amorphous Ta81Bi19 oxide by r2SCAN with HSE06's shift (remark: a learned potential made the glass) -> computed Tauc optical gap 4.402 eV, refractive index at a wavelength of 633 nm 2.143
a-HfYSiON (18.6 at.% Hf, 14.5 at.% Y, 4.1 at.% Si, 54.7 at.% O and 8.2 at.% N) by r2SCAN+rVV10 (remark: a learned potential made the glass; this method failed its lab check; its conductivities tend to be low) -> Allen-Feldman thermal conductivity at room temperature 0.784 W m-1 K-1, α(300 K) 0.329 mm²/s
a-Ga2O3, point defect N_i by hybrid DFT (HSE06) (remark: this method failed its lab check; a learned potential made the glass) -> standard deviation of the (+1/0) trap level above EV among sites 0.43 eV, standard deviation of the (0/-1) trap level above EV among sites 0.55 eV, standard deviation of the (-2/-3) trap level above EV among sites 0.37 eV, standard deviation of the (+1/-1) trap level above EV among sites 0.31 eV, standard deviation of the (0/-2) trap level above EV among sites 0.10 eV, standard deviation of the (-1/-3) trap level above EV among sites 0.28 eV
a-SiBaBYON (31.1 at.% Si, 2.2 at.% Ba, 1.9 at.% B, 1.9 at.% Y, 49.1 at.% O and 13.9 at.% N) by r2SCAN+rVV10 (remark: a learned potential made the glass) -> specific heat capacity in the harmonic approximation at 500 K 0.838 kJ/(kg K), specific heat capacity in the harmonic approximation at 600 K 0.894 kJ/(kg K)
amorphous Si70B15La15 oxide by r2SCAN+rVV10 (remark: a learned potential made the glass) -> mass density (ρ) 2.971 g/cc, elastic modulus (E) 67.886 GPa, average cation CN 4.271, bond length (mean) 1.797 Å, formation energy per atom (E_form) -3.036 eV atom⁻¹
a-S-Se-Te-Ge (23 at.% Se, 16 at.% Te and 14 at.% Ge, balance S) by r2SCAN with HSE06's shift (remark: a learned potential made the glass) -> refractive index at a wavelength of 1550 nm 2.624
Co-Ta-B metallic glass (20 at.% Ta and 5 at.% B, balance Co) by DFT (r2SCAN) (remark: a learned potential made the glass) -> mass density (ρ) 11.212 g/cc, mean coordination number 12.26, bond length (mean) 2.568 Å, formation energy per atom (E_form) 0.046 eV atom⁻¹
amorphous aluminum hafnium zirconium oxide (Al0.77Hf0.15Zr0.08O1.615) by r2SCAN with HSE06's shift (remark: a learned potential made the glass) -> computed Tauc optical gap 5.559 eV, refractive index at a wavelength of 633 nm 1.809
a-Si-Ge-O (cation ratio Si:Ge = 90:10) by r2SCAN+rVV10 (remark: a learned potential made the glass) -> mean Born effective charge (BEC) on germanium atoms 3.17 e, mean Born effective charge (BEC) on oxygen atoms -1.59 e, mean Born effective charge (BEC) on silicon atoms 3.20 e
amorphous Si66Ca34 oxynitride with 26% N by r2SCAN+rVV10 (remark: a learned potential made the glass) -> k_min(300 K) in the Cahill-Pohl model 1.1 W m-1 K-1, high-temperature amorphous limit of thermal conductivity (Cahill–Pohl) 1.4 W m-1 K-1, longitudinal sound velocity vl 6.47 km/s, shear sound velocity 3.58 km/s
amorphous tantalum niobium titanium oxide (Nb/(Ta+Nb+Ti) = 0.25, Ti/(Ta+Nb+Ti) = 0.18) by DFT (r2SCAN) (remark: a learned potential made the glass) -> εs 21.582
a-S-Ge-Sb-As (16 at.% Ge, 10 at.% Sb and 6 at.% As, balance S) by r2SCAN+rVV10 (remark: a learned potential made the glass) -> mean Born effective charge (BEC) on arsenic atoms 1.92 e, mean Born effective charge (BEC) on germanium atoms 2.62 e, mean Born effective charge (BEC) on sulfur atoms -1.16 e, mean Born effective charge (BEC) on antimony atoms 2.61 e